[transition-state theory on HSE06-D3(BJ)//r2SCAN+rVV10] α-cristobalite SiO2(101) with 4.9 single silanols per nm², reaction Mg-O-H* + HfCl4 → Mg-O-HfCl3* + HCl (next cycle's ligand exchange; following O-H* + MgCp2 → O-Mg(C5H5)* + CpH and then O-Mg(C5H5)* + H2O → O-Mg(OH)* + CpH; the grafted Mg is bonded to two O and one OH of the surface), 1.63 nm² cell (remark: r2SCAN+rVV10 missed its lab check on barriers; other bonds change too; the products lie above the transition state; the reference surface relaxed to a lower form): log₁₀ of the first-order rate constant for reaction from the adsorbed state, in s⁻¹, at 100 °C = -11.1, log₁₀ of the first-order rate constant for reaction from the adsorbed state, in s⁻¹, at 200 °C = -5.9, log₁₀ of the first-order rate constant for reaction from the adsorbed state, in s⁻¹, at 300 °C = -2.5, log₁₀ of the first-order rate constant for reaction from the adsorbed state, in s⁻¹, at 400 °C = -0.1
[transition-state theory on r2SCAN+rVV10] otherwise Cl-terminated Si(001)-(2×1), reaction GeH3CH3(g) → GeH2CH3* + H* (dissociative adsorption) at the two atoms of one dimer (bare Si and bare Si), 2.36 nm² surface cell (remark: this method missed its lab check on barriers): log₁₀ of the first-order rate constant for reaction from the adsorbed state, in s⁻¹, at 1000 °C = 11.7
[transition-state theory on rev-vdW-DF2//r2SCAN+rVV10] otherwise H-terminated Si(001)-(2×1), reaction Si2H5* → SiH* + SiH4(g) (elimination from an adsorbed fragment; the group's SiH3 leaves with one of its own H atoms) at the two atoms of one dimer (Ge-Si2H5 and Ge-H), 2.36 nm² surface cell (remark: not checked against measurements; the products lie above the transition state): log10(k/s⁻¹) from the start of the reaction path at 400 °C = 1.2, log10(k/s⁻¹) from the start of the reaction path at 600 °C = 4.1, log10(k/s⁻¹) from the start of the reaction path at 800 °C = 5.9, log10(k/s⁻¹) from the start of the reaction path at 1000 °C = 7.1